First-principles data

At the DFT-LDA level, a nanosheet of O1-NiO$_2$ (N = 4 layers) (remark: doubtful) shows a directionally averaged hole effective mass (harmonic mean) of 3.123 m₀.

According to DFT (r2SCAN), neutral V$_{C}$ in Re$_2$C (rhenium carbide) in P6$_3$/mmc (24-atom simulation cell) has a mean outward displacement of first-shell atoms from the defect site of -0.005 angstrom and a largest host-atom relaxation distance of 0.030 angstrom.

According to rSCAN, neutral V$_{Ge}$ (site 2 of 2) in SnGe$_3$O$_8$ in Immm (36-atom simulation cell) has a M$_{tot}$ per cell of 4 μ_B and a maximum atom-resolved spin moment of 0.515 μ_B.

According to PET-OMat-S (machine-learned potential), intermetallic RhCoAl$_2$ in P4/mmm (remark: without LO-TO splitting) has an ω$_{max}$(Γ) of 403 cm⁻¹.

According to vdW-DF, PbGe$_5$ (lead germanide) in P2$_1$ has a formation energy from the elements of 0.2 eV per atom.

According to SevenNet-0+D3(BJ) (machine-learned potential), CdInAlO$_4$ (cadmium indium aluminum oxide) in R3m has a volume of 12 Å3/atom.

According to DFT (PBEsol), the (100) surface of VSnO4 in Cmmm (6.5 Å film) has an electron affinity (EA) of 6.1 eV.

According to DFT (PBE), inverse spinel Mg$_2$TiO$_4$ in Imma has a cell length a of 5.986 angstrom, a unit-cell parameter b of 6.018 angstrom and a lattice constant c of 8.541 angstrom.

According to BLYP, Nb$_5$VN$_6$ (niobium vanadium nitride) in P$\bar{6}$ has a DOS near E$_F$ (about ±0.4 eV) of 0.272 states/eV per atom.

According to PBE+D3(BJ), SnGeS$_2$Se$_2$ in P2$_1$/m has a compression modulus of 37 GPa.

According to DFT (r2SCAN), a neutral Si-on-Ge antisite in RuNiGeSi in P21 (32-atom cell, from the pure elements) has a defect formation energy of -0.7 eV.

According to DFT (PBEsol), a neutral O vacancy (next to 1 Nb) in Pb2ScNbO6 in Amm2 (30-atom cell) has a largest host-atom relaxation distance of 0.655 angstrom.

At the DFT (PBE) level, WVS₄ in P-6m2, #187 shows a DOS near E$_F$ (about ±0.4 eV) of 0.268 states/eV per atom, a spin polarisation near the Fermi level of -22.81 % and a maximum atom-resolved spin moment of 0.933 μ_B.

At the MACE-MPA-0+D3(BJ) (machine-learned potential) level, a (11$\bar{2}$0) slab of In$_2$PAs in R3m (slab thickness = 8.6 Å) shows a surface energy per unit area of 0.7 J/m².

At the revPBE level, neutral Mg$_{i}$ in intermetallic MgAl$_2$ in P$\bar{3}$m1 (24-atom simulation cell) shows a DOS near E$_F$ (about ±0.4 eV) of 0.396 states/eV per atom.

According to MACE-MPA-0 (machine-learned potential), W$_2$GeSi$_3$ in Aem2 has a formation energy from the elements of -0.2 eV per atom.

At the DFT (PBEsol) level, a (11$\bar{2}$0) slab of HgZnS$_2$ (mercury zinc sulfide) in P3m1 (slab thickness = 5.9 Å) shows a theoretical min. direct gap of 1.831 eV.

At the rev-vdW-DF2 level, Mo$_2$SeTe$_3$ in P2$_1$/m shows a volume of 24 Å3/atom.

According to DFT (PBE), Pb4HfZr3S12 in Pm has an electron effective mass m* of 0.70 m₀.

At the rVV10 level, a sheet of rhombohedral graphite (C) in R-3m (3 layers) shows an average nearest-neighbor distance of 1.426 angstrom, an out-of-plane distance between the outermost atoms of 6.776 angstrom and a mean interlayer spacing ⟨d⟩ of 3.388 angstrom.

According to DFT-LDA, the (010) surface of IrPtSi2 in Pmc21 (6.0 Å film) has a DOS near E$_F$ (about ±0.2 eV) of 0.427 states/eV per atom.

At the vdW-DF-cx level, Ba$_3$MgZn$_2$B$_3$O$_9$F$_3$ in R3 shows a directionally averaged hole effective mass (harmonic mean) of 2.117 m₀.

At the rVV10 level, Fe$_2$SSe in P2$_1$/m (remark: doubtful) shows a cell length a of 5.306 angstrom, a unit-cell parameter b of 3.664 angstrom, a lattice constant c of 7.293 angstrom, a density ρ of 5.219 g/cm^3, an average nearest-neighbor distance of 2.209 angstrom and a β (conventional cell) of 91.56 °.

At the DFT (PBEsol) level, Fe substituting for Al in ScAl in R-3m (under +4.5% of biaxial strain in the (111) plane, 1 in 16) shows a substitutional energy of 0.8 eV.

At the PBE0@PBE level, a (100) slab of Ge$_5$Si in I$\bar{4}$m2 (8.1-Å-thick slab passivated with hydrogen) shows a theoretical band gap of 2.4 eV.

According to DFT (r2SCAN), the (111) surface of vacancy-ordered double perovskite Cs2TeCl6 in Fm-3m (6.0 Å film) has a surface energy per unit area of 0.1 J/m².

At the PET-OMAD-S (machine-learned potential) level, SnSiGe2 in I-42d shows a formation energy from the elements of 0.0 eV per atom.

At the DFT (r2SCAN) level, a (11$\bar{2}$0) slab of ilmenite CdSnO$_3$ in R$\bar{3}$ (slab thickness = 8.2 Å) shows an IP of 7.1 eV.

At the SevenNet-0 (machine-learned potential) level, intermetallic Nb$_3$Co$_4$Al$_5$ in Pm shows a formation energy from the elements of -0.3 eV per atom.

At the r2SCAN+rVV10 level, TiBiRu$_2$O$_6$ (titanium bismuth ruthenium oxide) in R3 shows a DOS near E$_F$ (about ±0.4 eV) of 0.419 states/eV per atom, a spin polarisation near the Fermi level of -62.54 % and a maximum atom-resolved spin moment of 0.542 μ_B.

According to PET-OMAD-S (machine-learned potential), CsKAgBiBr6 in F-43m has a volume of 35 Å3/atom.

At the PET-OMat-S+D3(BJ) (machine-learned potential) level, a nanosheet of HfSSe in P$\bar{3}$m1 (N = 4 layers) shows a cleavage energy of 0.4 J/m².